{"compound": "InSn2Bi", "space_group": "P4/mmm", "method": "r²SCAN+rVV10", "DOS at the Fermi level (SOC included) [per eV per atom]": 0.50}
{"compound": "Nb6FeIr", "space_group": "Pm-3", "method": "DFT-r2SCAN", "DOS at the Fermi level (SOC included) [per eV per atom]": 0.82, "cohesive energy per atom with spin-orbit coupling (SOC) [eV/atom]": 6.39}
{"compound": "Sr2MgAu2", "space_group": "P4/mbm", "method": "DFT-r2SCAN", "DOS at the Fermi level (SOC included) [per eV per atom]": 0.57}
{"compound": "CrAu5", "space_group": "Cmmm", "method": "DFT-r2SCAN", "DOS at the Fermi level (SOC included) [per eV per atom]": 0.26}
{"compound": "Sr2NiPt4Sn3", "space_group": "P-4m2", "method": "DFT-r2SCAN", "DOS at the Fermi level (SOC included) [per eV per atom]": 0.52}
{"compound": "Pt2Cu3Zn6", "space_group": "P1", "method": "DFT-r2SCAN", "DOS at the Fermi level (SOC included) [per eV per atom]": 0.25, "cohesive energy per atom with spin-orbit coupling (SOC) [eV/atom]": 3.06}
{"compound": "Ag3PtI2Cl6", "space_group": "C2/m", "method": "r²SCAN+rVV10", "DOS at the Fermi level (SOC included) [per eV per atom]": 0.55}
{"compound": "YPTe", "space_group": "Pnma", "method": "DFT-r2SCAN", "DOS at the Fermi level (SOC included) [per eV per atom]": 0.03}
{"compound": "ZrNb6Sn6", "space_group": "P6/mmm", "method": "DFT-r2SCAN", "DOS at the Fermi level (SOC included) [per eV per atom]": 0.37}
{"compound": "Ca2Pt2Ga3Ge", "space_group": "Cm", "method": "DFT-r2SCAN", "DOS at the Fermi level (SOC included) [per eV per atom]": 0.35}
{"compound": "Tl3Ce3TiS8", "space_group": "R-3m", "method": "r²SCAN+rVV10", "DOS at the Fermi level (SOC included) [per eV per atom]": 0.44}
{"compound": "LuRe2", "space_group": "P63/mmc", "method": "DFT-r2SCAN", "DOS at the Fermi level (SOC included) [per eV per atom]": 0.63}